PET-MAD-S 1.6 (machine-learned potential) gives CaHfSe3 (P-1) (remark: without LO-TO splitting) a highest Γ-point phonon frequency of 226 cm^-1.

r2SCAN gives MgScIrSi (F-43m) (remark: without LO-TO splitting) a highest Γ-point phonon frequency of 348 cm^-1.

PET-OMAD-S (machine-learned potential) predicts that CuGe4S2Se3 (R3m) (remark: without LO-TO splitting) has a highest Γ-point phonon frequency of 232 cm^-1.

SevenNet-l3i5 (machine-learned potential) gives Ta2NiAl3 (P6_3/mmc) (remark: without LO-TO splitting) a highest Γ-point phonon frequency of 611 cm^-1.

r2SCAN gives BaCaOSe (P6_3mc) (keeping the BaCaOS lattice) (remark: without LO-TO splitting) a highest Γ-point phonon frequency of 570 cm^-1.

PBEsol gives HfPd6Cd (P4/mmm) (remark: without LO-TO splitting) a highest Γ-point phonon frequency of 203 cm^-1.

PET-OMAD-S (machine-learned potential) gives Y6InBiO2 (Fm-3m) (ε = +1% along [110], all other strain components zero) (remark: without LO-TO splitting) a highest Γ-point phonon frequency of 413 cm^-1.

PBEsol predicts that Ti2Ru3Bi2 (R3m) (remark: without LO-TO splitting) has a highest Γ-point phonon frequency of 244 cm^-1.